Simulation summary

r2SCAN+rVV10+SOC gives MoPt2SiGe2 (space group Pmc21) (remark: doubtful: it includes the strain energy of another functional's geometry) an energy of formation of -0.46 eV per atom.